{"formula": "clean tungsten (110) surface", "case": "reaction [C5H14NSi]* + Zr(NMe2)4 → NMe2* + [C5H14NSi]Zr(NMe2)3* (Zr(NMe2)4 = tetrakis(dimethylamido)zirconium) at a full inhibitor layer of (dimethylamino)trimethylsilane (bound by SiMe3(NMe2) → SiC5H14N* + ½ H2; 2.0 per nm²), A = 1.48 nm² per cell", "xc": "r2SCAN+rVV10", "reacting Zr-N distance at the transition state (shorter of two) [Å]": 2.56, "reacting Zr-N distance at the transition state (longer of two) [Å]": 2.99, "reacting N-W distance at the transition state [Å]": 2.20}
{"formula": "clean copper (111) surface", "case": "reaction Zr(NMe2)4 → Zr(NMe2)3* + NMe2* (Zr(NMe2)4 = tetrakis(dimethylamido)zirconium) at a full inhibitor layer of butanethiol (bound by BuSH → C4H9S* + ½ H2; 6.1 per nm²), less one molecule per cell,, A = 1.48 nm² per cell", "xc": "r2SCAN+rVV10", "remark": "a surface atom is drawn up, over an unknown barrier; an unconfirmed saddle", "reacting Zr-N distance at the transition state [Å]": 3.54, "reacting N-Cu distance at the transition state [Å]": 2.01}